Calculated properties

| crystal | case | method | remark | result |
|---|---|---|---|---|
| adlayer of MoCp on Mo/Si-terminated tetragonal MoSi2(110) | 1.25 nm² cell | optB88-vdW//rev-vdW-DF2 | not checked against measurements; at best metastable in rev-vdW-DF2 | average formation energy per adsorbate at a coverage of 4.0 nm⁻², relative to bulk Mo and gas-phase CH4 and H2 5.34 eV |
| amorphous SiO2 with 4.1 OH per 100 Å² of surface | reaction O-H* + TiI4 → O-TiI3* + HI, 1.45 nm² cell, gas at 10 Pa | transition-state theory on ωB97M-V//r2SCAN+rVV10 | r2SCAN+rVV10 missed its lab check on sticking probabilities; a lower path may exist; one patch of a glass that a learned potential made; the slab has a lower form | log₁₀ of the net reaction rate per surface site (s⁻¹) at 150 °C, side reactions ignored 1.7; log₁₀ of the net reaction rate per surface site (s⁻¹) at 250 °C, side reactions ignored 0.9; log₁₀ of the net reaction rate per surface site (s⁻¹) at 350 °C, side reactions ignored 0.4; log₁₀ of the net reaction rate per surface site (s⁻¹) at 450 °C, side reactions ignored 0.1 |